| Compound | Case | Method | Result |
|---|---|---|---|
| Y-substituted Pbca HfO<sub>2</sub> (antipolar orthorhombic), Y/(all cations) = 6.25%, compensating O vacancy site fraction = 1.56% | epitaxially strained to the (001) plane of the polar phase at 0% biaxial strain, in its own lowest-energy orientation, single Hf<sub>30</sub>Y<sub>2</sub>O<sub>63</sub> SQS | r2SCAN+rVV10 | Y effective coordination number 6.9; average bond length l<sub>av</sub> of Y 2.286 Å; Hf effective coordination number 6.7; average bond length l<sub>av</sub> of Hf 2.129 Å; O effective coordination number 3.4; average bond length l<sub>av</sub> of O 2.134 Å |
| Y-W co-doped Pbcn HfO<sub>2</sub> (12.5 cat.% Y, 6.25 cat.% W) | zero pressure, one Hf<sub>26</sub>Y<sub>4</sub>W<sub>2</sub>O<sub>64</sub> SQS | r2SCAN+rVV10 | Y effective coordination number 5.7; average bond length l<sub>av</sub> of Y 2.220 Å; Hf effective coordination number 5.7; average bond length l<sub>av</sub> of Hf 2.079 Å; W effective coordination number 5.2; average bond length l<sub>av</sub> of W 1.893 Å |
| monoclinic HfO<sub>2</sub>, space group P21/c, with Y on 3.12% and P on 3.12% of cation sites | zero pressure, one Hf<sub>30</sub>YPO<sub>64</sub> SQS | r2SCAN+rVV10 | Y effective coordination number 6.7; average bond length l<sub>av</sub> of Y 2.247 Å; Hf effective coordination number 6.5; average bond length l<sub>av</sub> of Hf 2.119 Å; P effective coordination number 4.0; average bond length l<sub>av</sub> of P 1.556 Å |